First-principles data

DFT-r2SCAN predicts that an In atom (with a share of the trapped electrons; neighbours O at 2.25, 2.30, 2.31, 2.40 and 2.64 Å; nearest metal Zn at 3.27 Å; 2.5 Å from the defect) at an O vacancy holding one H (charge -1; as H on metal; the missing O was bonded to 1 In, 1 Ga and 1 Zn; nearest metals Zn at 2.2 Å, Ga at 2.2 Å, In at 2.5 Å, Ga at 2.8 Å and Zn at 3.1 Å) in amorphous InGaZnO_x (In/Ga/Zn molar ratio 1/4/1) (remark: a learned potential made the glass; it may ionize in a larger cell; metals trap two of the electrons, and in HSE06 such forms are almost never as stable as charge +1) has a Δns in the atomic sphere relative to the same atom without the defect of 0.30. DFT-r2SCAN gives a Ga atom (with a share of the trapped electrons; neighbours O at 1.86, 1.87 and 2.05 Å; nearest metal Zn at 2.40 Å; 2.12 Å from the defect) at an O vacancy with one H 2.5 Å away (charge -1; as H on metal; the missing O was bonded to 2 Ga and 2 Zn; the metals nearest to the vacant site are Zn at 1.6 Å, Ga at 2.1 Å, Ga at 2.2 Å, Zn at 2.4 Å and Ga at 3.6 Å) in non-crystalline Ga-Zn oxide of metal composition Ga:Zn = 2:1 (remark: a learned potential made the glass; metals trap two of the electrons) a Δns in the atomic sphere relative to the same atom without the defect of 0.13. DFT-r2SCAN predicts that a Zn atom (with a share of the trapped electrons; neighbours O at 1.96 and 2.00 Å; H at 2.09 Å; nearest metal Zn at 2.46 Å; 1.55 Å from the defect) at an O vacancy holding one H (charge -1; as H on metal; the missing O was bonded to 4 Zn; nearest metals Zn at 1.6 Å, Zn at 1.8 Å, Zn at 2.1 Å, Zn at 2.3 Å and Zn at 3.1 Å) in non-crystalline Ga-Zn oxide of metal composition Ga:Zn = 1:5 (remark: a learned potential made the glass; it may ionize in a larger cell; metals trap two of the electrons, and in HSE06 such forms are almost never as stable as charge +1) has a Δns in the atomic sphere relative to the same atom without the defect of 0.08. DFT-r2SCAN gives an In atom (with a share of the trapped electrons; neighbours O at 2.19, 2.32, 2.33 and 2.62 Å; nearest metal In at 2.94 Å; 1.34 Å from the defect) at an O vacancy (charge 0; the missing O was bonded to 2 In and 1 Ga; nearest metals In at 1.3 Å, In at 1.9 Å, Ga at 2.6 Å, Zn at 3.1 Å and In at 3.9 Å) in amorphous In-Ga-Zn oxide (In:Ga:Zn = 4:1:1) (remark: a learned potential made the glass) a Δns in the atomic sphere relative to the same atom without the defect of 0.24.